Computed values

DFT (r2SCAN) gives an isolated [100] nanowire with a diameter of 0.62 nm, made of tetragonal zirconium trialuminide (I4/mmm, no. 139) (D0₂₃ structure, repeat unit Al<sub>5</sub>Zr<sub>2</sub> (7 atoms)) a fraction of bulk bonds broken in the ideal cut (bond cutoff 3.4 Å) of 48 % and a fraction of undercoordinated atoms in the ideal bulk-cut structure of 100 %.